Q: What does r2SCAN+rVV10 give for Te-site-doped 2H-MoTe2 (P63/mmc) with an atomic ratio O/(Te + O) of 1% (2.6×10²⁰ cm⁻³) (bulk layered, fixed cell of the undoped crystal (r2SCAN+rVV10), periodic neutral dopants, 3m site) (remark: not checked against measurements)?
A: The mean nearest-neighbor distance of O is 2.067 Å, the displacement of O from the lattice site is 0.91 Å and the mean nearest-neighbor distance of the replaced atom in the undoped host is 2.722 Å.

Task: estimate the r2SCAN+rVV10 result for S-site-doped 2H-MoS2 (P63/mmc) with an atomic ratio O/(S + O) of 2.08% (7.7×10²⁰ cm⁻³) (bulk layered, fixed cell of the undoped crystal (r2SCAN+rVV10), periodic neutral dopants, 3m site) (remark: not checked against measurements).
Answer: mean nearest-neighbor distance of O 2.068 Å, displacement of O from the lattice site 0.50 Å and mean nearest-neighbor distance of the replaced atom in the undoped host 2.405 Å